Formula  Symmetry  System  Functional  Remark  Result
bare Ru(0001) surface  -  band of the up-and-down vibration of H bonded to three Ru (one mode per cell) at the reacting site after the step Et* → CH2=CH2* + H* (earlier: Et is adsorbed alone), cell covering 1.0 square nanometres  rev-vdW-DF2  not checked against measurements; the product may have lower forms  infrared intensity (per cell, field normal to the surface) 0.1 km/mol
O-covered NiAl(100) surface with Al termination (atomic O adlayer)  -  1.0 nm² of surface per periodic cell  optB88-vdW//rev-vdW-DF2  not checked against measurements; lies above a mixture of thinner and denser layers in rev-vdW-DF2  mean formation energy per adsorbate (4.0 per nm², against O2(g)) -4.29 eV
moly disilicide  I4/mmm  additional atom of tantalum, having replaced one Mo by kick-out, that Mo pushed off its site  r2SCAN  -  magnetic moment of Ta 0 μB; relaxation volume 30.3 Å³; shortest Ta-Si distance 2.50 Å; shortest Ta-Mo distance 3.22 Å
Br-adsorbed Mo(211) (θ = 6.2 Br/nm², initially adsorbate-free surface)  -  reaction HBr(g) → Br(surface) + 1/2 H2(g), simulation cell with a 0.97 nm² cross-section parallel to the surface  r2SCAN+rVV10  this method missed its lab check; r2SCAN+rVV10's magnetism here may be an artefact  mean reaction energy (from zero up to this coverage) -2.55 eV
4H-polytype SiC(0001) with a single H on each top Si atom, after it has adsorbed 12.2 H per nm²  -  removal of one surface atom as SiH3(g), simulation cell with a 0.98 nm² cross-section parallel to the surface  rev-vdW-DF2//r2SCAN+rVV10  not checked against measurements; a rebuilt layer, which a real surface needn't reach; an upper bound; on the hexagonally stacked one of this polytype's two terraces  removal energy (at the easiest site found, with any ligands taken from the surface) 3.19 eV
OH-terminated amorphous SiO₂ (4.1 OH nm⁻²)  -  gain peak (mostly the O-H stretch of hydrogen-bonded OH bonded to Si; the higher in wavenumber of 2 such) in the infrared difference spectrum (after less before, reacting groups only, field normal to the surface, 20 cm-1 line width) of the step O-H* + SiMe3(NC4H8) → O-SiMe2(NC4H8)* + CH4, cell covering 1.5 square nanometres  r2SCAN+rVV10  such values missed their lab check in r2SCAN+rVV10; one small patch, and a learned potential made the glass; the product may have lower forms  harmonic wavenumber 3418 cm-1
hydroxylated (-111) surface of monoclinic HfO₂ with 2.3 terminal and 2.3 bridging OH groups per nm²  -  surface Hf atom (bonded to 6 O; 2.1 Å below the adsorbate-free surface's top heavy atom) beside reacted Ta(NtBu)(NEt2)3 (turned into C16H40N4Ta (with H from the slab, on O)), adsorbed at an areal density of 0.57/nm²  r2SCAN on r2SCAN+rVV10 geometries  other products may be lower  Bader charge of Hf (ground state) 2.60 e
a-InZnO (In:Zn = 1:5)  -  Zn atom (bonded to 4 O; 3.38 Å from the defect) at an O vacancy holding two H (charge 0; as two H on metals; the missing O was bonded to 2 In and 2 Zn; nearest metals Zn at 2.1 Å, Zn at 2.1 Å, In at 2.2 Å, In at 2.8 Å and Zn at 3.2 Å)  LAK on r2SCAN geometries  such values missed their lab check; a learned potential made the glass  quadrupole coupling C_Q of ⁶⁷Zn -18.6 MHz
(111) surface of iridium with 25% of its fcc hollows occupied by oxygen in a 2×2 superstructure  -  Al atom (in C3H9AlN; bonded to N, and to O and 2 Ir of the surface) of reacted AlH3(NMe3) (split into C3H11AlN (on Ir and O) and H (on Ir)), adsorbed at an areal density of 0.98/nm²  PBEsol ΔSCF on r2SCAN+rVV10 geometries  not checked against measurements; other products may be lower  core-level Al 2p3/2 binding-energy shift (relative to Al bonded to 3 H and N in gaseous AlH3(NMe3), after adding the adsorbate-free surface's work function) 0.31 eV
clean GaAs(110) slab  -  C atom (bonded to 3 H and N; one of 6 alike) of intact adsorbed SiH(NMe2)3, adsorbed at an areal density of 0.74/nm²  HSE06 ΔSCF on r2SCAN+rVV10 geometries  its lab check passed, but had no case like this  core-level C 1s binding energy (from the vacuum level of the adsorbate-free surface, calibrated to one measured line) 291.18 eV
cubic yttrium sesquioxide  Ia-3  complex formed by a Ge substitutional on Y and an interstitial H atom (Ge(Y)–Hᵢ), most stable geometry for each charge state  r2SCAN  not checked against measurements  lowest principal value of the elastic dipole (positive if it expands the crystal) (charge +2, Fermi level at the valence band top) -8.4 eV; middle principal value of the elastic dipole (positive if it expands the crystal) (charge +2, Fermi level at the valence band top) -7.3 eV; highest principal value of the elastic dipole (positive if it expands the crystal) (charge +2, Fermi level at the valence band top) -3.3 eV
MoS₂ 6-layer stack, stacking order AbA CaC AbA CaC AbA BcB (bottom to top)  -  site letters run upward through the stack, cations lowercase and anions uppercase  rev-vdW-DF2  not checked against measurements  lattice constant (fixed at the lone layer's) 3.163 Å; electrostatic potential step (vacuum above minus below) -63.4 mV; out-of-plane 2D polarization (positive upward) -0.561 pC/m
diffusion of the Si vacancy along the coincidence interface of tetragonal MoSi2(110) with N-terminated wurtzite AlN(000-1)  -  surface cell ratio 4:9, misorientation 0.1°, ε1 = -2.8% and ε2 = -3.1% in AlN  RPBE  the same calculation in r2SCAN missed its lab check; an idealized interface  migration barrier in the easiest direction minus the bulk's, plus the segregation energy -0.33 eV
non-crystalline In–Ga–Zn oxide with [In]:[Ga]:[Zn] = 2:1:3  -  O atom (neighbours Zn at 1.98 Å (which has 4 O), Zn at 1.98 Å (4 O), Zn at 2.09 Å (4 O), In at 2.10 Å (5 O); 2.54 Å from the defect) at an O vacancy (charge +2; the missing O was bonded to 1 In, 1 Ga and 2 Zn; nearest metals Zn at 2.1 Å, Zn at 2.3 Å, In at 2.4 Å, Ga at 2.4 Å and Zn at 3.3 Å), spectral broadening 1 eV, measured ZnO peak used as the energy calibration standard  r2SCAN with a full core hole  such values missed their lab check; a learned potential made the glass  onset of the O K-edge absorption (where the cross-section reaches 0.25 Mb) 531.61 eV; centroid of the O K-edge absorption (over 528 to 548 eV) 538.40 eV; peak energy of the O K-edge absorption (1st of 4 peaks) 533.7 eV; peak energy of the O K-edge absorption (2nd of 4 peaks) 535.4 eV; peak energy of the O K-edge absorption (3rd of 4 peaks) 537.8 eV; peak energy of the O K-edge absorption (4th of 4 peaks) 541.7 eV
am-Ga₂O₃  -  Ga atom (bonded to 4 O; 2.97 Å from the defect) at an O vacancy (charge 0; the missing O was bonded to 3 Ga; nearest metals Ga at 2.1 Å, Ga at 2.1 Å, Ga at 2.3 Å, Ga at 3.0 Å and Ga at 3.2 Å)  LAK on r2SCAN geometries  such values missed their lab check; a learned potential made the glass  quadrupole coupling C_Q of ⁷¹Ga -9.5 MHz
tetragonal germanium(IV) oxide  -  Sc substitutional on Ge (ScGe), most stable geometry for each charge state  HSE06  not checked against measurements  lowest principal value of the elastic dipole (positive if it expands the crystal) (charge -1, Fermi level at the valence band top) 8.2 eV; middle principal value of the elastic dipole (positive if it expands the crystal) (charge -1, Fermi level at the valence band top) 17.6 eV; highest principal value of the elastic dipole (positive if it expands the crystal) (charge -1, Fermi level at the valence band top) 18.5 eV
reaction Sc(Me-amd)Cp2* → Sc(Me-amd)(Cp)* + (Cp)* on Al/Sc-terminated Al3Sc(111) precovered with 10.3 Sc per nm²  -  2.03 nm² cell, Me-amd: N,N'-dimethylacetamidinate  optB88-vdW//rev-vdW-DF2  the same calculation in rev-vdW-DF2 missed its lab check on clean surfaces' barriers; the path may rise further; only an estimate, as no saddle converged  energy of the transition state relative to the gas-phase reactant -4.18 eV
iridium(IV) oxide  P4₂/mnm  vacancy-mediated migration of Fe, substitutional on the Ir site, paired with V_Ir  RPBE on r2SCAN geometries  not checked against measurements; a saddle isn't fully relaxed; a lower path may be missing; activation energies built on it missed their lab check  migration barrier (in all three dimensions) 3.81 eV; top of the highest hop in which the guest moves (above the lowest guest-vacancy pair) 1.88 eV
pristine Pt(111)  -  ordered monolayer of the phosphonic acid C18H39O3P (R-PO(OH)2 → RPO3* + H2, R = octadecyl)  BEEF-vdW on rev-vdW-DF2 geometries  not checked against measurements; a small difference, which magnifies errors  reaction energy per added molecule (on going from 3.75 to 4.28 per nm², negative if favourable) 0.6 eV; reaction energy per added molecule (on going from 4.28 to 5.00 per nm², negative if favourable) 1.7 eV
(110) surface of silicon with every outermost atom terminated by a single fluorine atom  -  etch step (*Si)(*SiF)2SiF + F2(g) → (*Si)(*SiF)SiF2 + *SiF2 (F2 breaking the Si-Si chain bond), computational cell spanning 1.25 nm² in the surface plane  RPBE//r2SCAN+rVV10  not checked against measurements  adsorption energy before reaction (negative if bound) 0.10 eV
hydrolytic cleavage of the Si-P linkage of Si(OH)₃-PH₂ in water (cluster model of P-doped Si)  -  neat H₂O, associative path, 3 added explicit H₂O  LC-ωPBE-D3(BJ)/SMD//B3LYP-D4  this method missed its lab check  Gibbs energy of the reactant complex relative to the separated reactants (25 °C) 12.9 kJ/mol; Gibbs energy of the first transition state relative to the separated reactants (Si-O forms, 25 °C) 59.9 kJ/mol; Gibbs energy of the first intermediate relative to the separated reactants (adduct, 25 °C) 51.8 kJ/mol; Gibbs energy of the second transition state relative to the separated reactants (Si-P breaks and H transfer, 25 °C) 95.8 kJ/mol; Gibbs energy of the second intermediate relative to the separated reactants (with the bond broken and a new group on the center, 25 °C) 64.0 kJ/mol; Gibbs energy of the third transition state relative to the separated reactants (H transfer, 25 °C) 74.8 kJ/mol
reaction Ti(CH3)2Cp2* + H* → Ti(CH3)Cp2* + CH4* on Si/Ti-terminated C54-TiSi2(131) (axes a < b < c)  -  -  harmonic transition-state theory on rev-vdW-DF2  this method missed its lab check on barriers; only an estimate, as no saddle converged  log10 of the forward rate constant in s⁻¹ (200 °C, per site at unit coverages) 4.0; log10 of the forward rate constant in s⁻¹ (300 °C, per site at unit coverages) 5.9; log10 of the forward rate constant in s⁻¹ (400 °C, per site at unit coverages) 7.2
amorphous Ga-Zn oxide (Ga:Zn = 1:1)  -  H atom (neighbours Ga at 1.54 Å (which has 3 O); nearest O at 2.66 and 2.69 Å; H at 2.20 Å) at an O vacancy holding two H (charge 0; as two H on metals; the missing O was bonded to 2 Ga and 1 Zn; nearest metals Ga at 1.8 Å, Ga at 2.1 Å, Zn at 2.1 Å, Ga at 3.5 Å and Zn at 3.7 Å)  r2SCAN  such values missed their lab check, which had only other elements; a learned potential made the glass  quadrupole coupling C_Q of ²H 0.078 MHz; field-gradient asymmetry η 0.06
gas-phase abstraction Cu(Me-amd) + CH₃ → Cu(CH₃NC(CH₂)NCH₃) + CH₄  -  Me-amd: N,N'-dimethylacetamidinate  ωB97X-D3(BJ)  -  reaction entropy at 298 K and 1 bar -14.4 J/(mol K); zero-point contribution to the reaction enthalpy 3.6 kJ/mol